Computed values

crystal & space group & theory & hole mass (harmonic mean over directions) [m_e] \\
\hline
LaBiGa2O6 & P-3m1 & PBE & 2.333 \\